Calculations on Pd3Cu (space group Pm-3m) with GGA-PBE yield a volume of 14.6 Å³/atom.